Calculated properties

Crystal; Symmetry; Case; Theory; Remark; Result
tetragonal Sr4Nb3O10; I4/mmm, No. 139; Y at the Sr position (YSr) (9-fold site), sublattice concentration 1/8; r²SCAN; -; "lattice constant a 4.042 Å; c-axis lattice parameter 28.40 Å; volume change per atom -0.775 %"
monoclinic Zr2TaSe5Te; Cm, No. 8; -; optPBE-vdW; -; computed band gap E_g 0.00 eV
K2AlF6; P-3m1; -; r2SCAN+D3(BJ)-ATM; doubtful: a missing or small moment may come from starting with too little spin, or none; computed band gap E_g 0.00 eV
cubic RhPtNiGa; F-43m, No. 216; Cu at the Pt position (CuPt), sublattice concentration 1/8; GGA-PBEsol; -; substitutional energy 0.50 eV